r2SCANh run on VO [P63/mmc] finished: largest atomic moment = 2.09 μB, magnetisation = 0.00 T
r2SCAN meta-GGA run on Hf31C16N16 [R3m] finished: shear modulus = 190 GPa, Young's modulus = 456 GPa
HSE06 hybrid DFT run on Zn9Ga4Te11 [Pm] finished: calculated band gap = 0.72 eV
r2SCAN+U run on Li5V3O8 [C2/m] finished: largest atomic moment = 1.33 μB, magnetisation = 0.00 T, lead of parallel spins over the best other order = -16 meV per magnetic atom
HSE06 hybrid DFT run on Ge2O3F2 [C2/c] finished: calculated band gap = 3.68 eV
r2SCAN meta-GGA run on Cs2SrO2 [Pbcn] finished: net magnetic moment = 0.00 μB per atom
DD-RSH-CAM with spin-orbit coupling run on PtHfO4 [Cmmm] finished: calculated band gap = 3.06 eV
r2SCAN meta-GGA run on CaCoGe [P4/nmm] finished: density = 4.98 g/cm³, energy above competing phases = 73 meV/atom, cohesive energy = 3.99 eV/atom, states at Fermi level = 0.46 per eV per atom
HSE06 hybrid DFT run on YAg2Zn2(AsO4)3 [I41/acd] finished: calculated band gap = 2.96 eV
r2SCAN, with independent particles run on HfMnNi4Ga2 [R-3m] finished: film's extinction coefficient k at 193 nm = 2.02, film's refractive index n at 193 nm = 1.57, thickness for an optical density of 3 at 193 nm = 54 nm
strained cells' stresses (r2SCAN) run on Te2Se [P21212], temperature: 300, bands: hse06, carriers: holes, doping: 19 finished: longitudinal modulus, as AMSET was given it = 18 GPa
r2SCAN+rVV10 run on NaCd2AlTe4 [Pmn21] finished: net magnetic moment = 0.00 μB per atom
MPB, on r2SCAN with the gap of HSE06 run on LiInS2 [Fd-3m] finished: shortest wavelength at which a waveguide's dispersion is anomalous = 661 nm
r2SCAN meta-GGA run on Ca2Ta2O7(130) [Imma] (remark: perhaps lowered by a distortion) finished: surface energy = 1.34 J/m²
r2SCAN+rVV10 run on MgZnSi2P4 [Pc] finished: bulk modulus = 87 GPa
r2SCAN meta-GGA run on TlSe-type In0.5Ga0.5Te [I4/mcm] finished: net magnetic moment = 0.00 μB per atom
r2SCAN+rVV10 run on Po3Se4 [P2/c] finished: formation energy = 0.02 eV per atom
r2SCAN meta-GGA run on GdAu3O6 [I41/a] finished: volume = 13.8 Å³ per atom
r2SCAN meta-GGA run on Pd3Au4 [C2/m] finished: formation energy = -0.11 eV per atom
HSE06 hybrid DFT run on Zn3BeSi4N8 [P21] finished: volume = 9.8 Å³ per atom
HSE06 hybrid DFT run on Zn2PtO4 [Imma] finished: calculated band gap = 2.34 eV
r2SCAN+rVV10 run on Tl2SeO3 [P-3] finished: shear modulus = 5 GPa, Young's modulus = 15 GPa
r2SCAN+rVV10 run on MgGeAs2 [I-42d] finished: formation energy = -0.34 eV per atom
r2SCAN meta-GGA run on ZnB4Se3 [P-43m] finished: density = 5.02 g/cm³, energy above competing phases = 965 meV/atom, cohesive energy = 3.63 eV/atom